B₅Bi₃O₁₂ [Pnma, No. 62], point defect Be_B, crystallographic site 4c, frac. coords. [0.44, 0.25, 0.61] / r²SCAN+rVV10 with HSE06 band edges (remark: further charges may be stable) / number of unpaired electrons in the 0 charge state 1 / number of unpaired electrons in the -1 charge state 0.00
zincblende Si₀.₅Ge₀.₅ [F-43m, No. 216], P_Ge-Hᵢ complex, alloy in an ordered configuration / DFT-HSE06 / pairing energy (P_Ge¹⁺ + Hᵢ¹⁻ → (P_Ge–Hᵢ)⁰, isolated defects minus complex) 0.85 eV